When KBiHf2O6 (R3) is calculated with HSE06 hybrid DFT (remark: doubtful: two programs disagree under PBEsol), the νH is 0.198 and the polycrystalline longitudinal sound velocity is 4.965 km/s.

When Li1 Rh7 (Fm-3m) is calculated with DFT (PBEsol), the νH is 0.269, the polycrystalline longitudinal sound velocity is 6.182 km/s, the polycrystalline transverse sound velocity is 3.475 km/s and the Debye temperature (elastic) is 486.6 K.